Simulation summary

Br2 adsorbed on the amorphous Al2O3 surface carrying 7.2 OH per square nanometre (undissociated, 0.90 molecules/nm²) was studied in r2SCAN+rVV10 (remark: one small patch, and a learned potential made the glass; the surface is metastable, as it has a lower form; a bond of the surface opens), where its deformation energy of the surface equals 0.24 eV, its deformation energy of the adsorbate equals 0.13 eV, its interaction energy of the deformed adsorbate and surface equals -1.38 eV, its nonlocal dispersion term of the adsorption energy equals -0.27 eV, its zero-point energy change on adsorption equals 0.02 eV and its highest harmonic wavenumber of the adsorbate equals 233 cm-1.

The etch step H2O2(g) → H2O (near the surface, with no covalent bond to it) + O (on its neighbour Si and the site's own Si), with the surface's Si-Si (the named bond) parted (the first reaction of H2O2 near the Si-Si back bond of (*Si)2Si(OH)2; once the site has reacted with 1 H2O) on Si(100)(2×1)-H, one H atop each dimer atom (1.18 nm² supercell) was studied in transition-state theory on RPBE//r2SCAN+rVV10 (remark: r2SCAN+rVV10 missed its lab check on barriers; another bond may react more easily), where its log10 of the rate of crossing the barrier in s⁻¹ (from the gas at 1 Torr, per free site, 25 °C) equals -10.1, its log10 of the rate of crossing the barrier in s⁻¹ (from the gas at 1 Torr, per free site, 250 °C) equals -5.3, its log10 of the rate of crossing the barrier in s⁻¹ (from the gas at 1 Torr, per free site, 600 °C) equals -2.5 and its log10 of the rate constant of crossing the barrier in s⁻¹ (from the adsorbed state, 25 °C) equals -0.7.

Within r2SCAN+rVV10, a C atom (bonded to 2 C and N) of intact adsorbed aniline on (2×2)-O/Ru(0001) (0.25 ML, hcp hollow) (surface concentration Γ = 0.99 nm⁻²) is found to have a bond length C-C of 1.39 Å, a bond length C-N of 1.43 Å and a height above the adsorbate-free surface's top heavy atom of 1.9 Å.

Within transition-state theory on r2SCAN+rVV10, tetrakis(dimethylamido)hafnium adsorbed on a full inhibitor layer of acetylacetone (enol) (bound by Hacac → C5H7O2* + ½ H2; 3.3 per nm²), less one molecule per cell, on clean (110) facet of Mo (1.54 nm² slab cell, gas phase at 10 Pa) (remark: not checked against measurements; with estimated vibrations) is found to have a log10 of the equilibrium fractional coverage by the intact molecule, ignoring reactions (250 °C) of -8.1.